Ta2Mo3S10 (Cm), sheet, 1 layer by rev-vdW-DF2 (remark: doubtful: it includes the strain energy of another functional's geometry) → E_f -1.08 eV/atom
Pb₄CdSTe₄ (R3̄m, #166) by r2SCAN+rVV10 (remark: doubtful: it includes the strain energy of another functional's geometry) → E_f -0.51 eV/atom
W₂Si₃C₅ (Imm2, #44) by r2SCAN → E_f 0.29 eV/atom
LaZnGa₃ (P2₁/m, #11) by HSE06 (remark: doubtful: it includes the strain energy of another functional's geometry) → E_f -0.48 eV/atom
CaAuAl₂ (Cmcm, #63) by r2SCAN → E_f -0.62 eV/atom
BaCaZnAs₂ (Cmc2₁, #36) by r2SCAN (remark: doubtful: it includes the strain energy of another functional's geometry) → E_f -1.19 eV/atom
Mg₂NiTe₃ (P6₃22, #182) by MACE-MPA-0 (machine-learned potential) (remark: not the ground state) → E_f -0.46 eV/atom
Y₂Au (Pnma, #62) by PBEsol → E_f -0.67 eV/atom